{"compound": "Zr6In2C", "space_group": "P4/mmm", "method": "r2SCAN", "imaginary part of the dielectric constant due to interband transitions at 3 eV": 16, "imaginary part of the dielectric constant due to interband transitions at 5 eV": 8.7}